crystal & symmetry & case & method & remark & result & expt. \\
\hline
Ba1 I2 S1 Sr1 & P1, triclinic & - & rVV10 & doubtful & effective mass of electrons 0.81 m_0 & - \\
8H-SiC & - & - & HSE06 & - & cell length a 3.072 Å; c lattice constant 20.09 Å & a = 3.079, c = 20.147 Å (8H, 300 K) \\
Ba2TiSnO6 (barium titanium tin oxide) & Fm-3m, cubic & Ti_i×, 40-atom cell & PBEsol & - & net spin magnetisation per cell 1.983 μ_B; largest atomic spin magnetic moment 0.648 μ_B & - \\
YSc6N7 (yttrium scandium nitride) & Immm, orthorhombic & - & HSE06 & - & calculated largest E_g near the Fermi energy 0.913 eV; calculated energy gap between occupied and unoccupied states 0.913 eV & - \\
Ba3AlGaGeSi & Cc & - & LDA & doubtful: it includes the strain energy of another functional's geometry & mixing energy relative to Ba3Al2GeSi and Ba3Ga2GeSi in the C2/c structure -3.106 meV atom⁻¹ & - \\
θ-TaN & P-6m2, hexagonal & K_Ta, 1 in 18 & r²SCAN+SOC & - & density of states within about 0.4 eV of the Fermi energy 0.243 states/eV per atom & - \\
CdPb5S6 & C2/m & - & PBEsol & - & mean atomic volume 24.7 Å³ per atom & - \\
Co-Ag-Cu compound Co6AgCu & C2/m, monoclinic & Ir_Co (next to 2 Ag, 8 Co and 2 Cu), 1 in 24 & PET-OMat-S (machine-learned potential) & - & substitution energy E_sub 0.05 eV & - \\
Ti2VC2 (titanium vanadium carbide) & C2/m, monoclinic & (001)-oriented surface, 16.6 Å film & HSE06 & - & vacuum work function 2.58 eV & - \\
Ti3Sn & Pmmn & - & PBEsol & - & mean atomic volume 17.3 Å³ per atom & - \\
Rh-Ni-Zn compound RhNiZn2 & Fm-3m, cubic & - & PBEsol & - & mean atomic volume 12.3 Å³ per atom & - \\
Ti-Cu-Al compound Ti4CuAl3 & R3m, rhombohedral & (11-20)-oriented surface, 5.7 Å film & optB88-vdW & doubtful: it includes the strain energy of another functional's geometry & specific surface energy 1.63 J/m^2 & - \\
PbRuO3 (lead ruthenium oxide) & P63mc, hexagonal & - & r2SCAN & - & mean atomic volume 15.0 Å³ per atom & - \\
Ta3In & P4/mmm & (110) surface, 12.1 Å film & PBEsol & - & vacuum work function 4.83 eV & - \\
HfPdSi (hafnium palladium silicide) & P21/m, monoclinic & - & rev-vdW-DF2 & - & density of states within about 0.4 eV of the Fermi energy 0.307 states/eV per atom & - \\
Co-Ag-Cu compound Co2AgCu & I4/mmm, tetragonal & (100)-oriented surface, 3.6 Å film & r2SCAN & - & vacuum work function 4.42 eV & - \\